{"formula": "AlIn5P5Sb", "sg": "Pmm2, orthorhombic", "case": "uniaxial strain ε = -2% along [100]", "xc": "r²SCAN", "mean atomic volume [Å3/atom]": 25.9}